Computed values

Task: estimate the rev-vdW-DF2 result for SiH2Cl2 on IrSi(011) (axes b < a < c), Si termination, precovered with 8.9 Cl per nm² (periodic surface cell of 1.57 square nanometres).
Answer: chlorine–silicon bond length in the adsorbate 2.06 angstrom and silicon–hydrogen bond length in the adsorbate 1.48 angstrom